Simulation summary

compound & space group & system & method & surface energy [J/m²] \\
\hline
Rb$_{2}$Li$_{2}$PbO$_{4}$ & C2/m, No. 12 & (010) surface, thickness t = 5.1 Å & DFT (r2SCAN) & 1.08 \\
TiV3 & P4/nmm & (101) surface, 8.7 Å film & PET-MAD-S 1.6 (machine-learned potential) & 2.61 \\